Computed values

formula	method	result
RuAl with 1.3% Au for Ru	PBE	slip-plane APB energy 753 mJ/m²; cross-slip plane antiphase boundary energy 1013 mJ/m²; relative lattice constant change Δa/a due to the solute 0.107 %; energy of site exchange 3.15 eV
Al3Sc containing 5% tungsten in place of scandium	PBE	slip-plane APB energy 367 mJ/m²; cross-slip plane antiphase boundary energy 233 mJ/m²; relative lattice constant change Δa/a due to the solute -1.01 %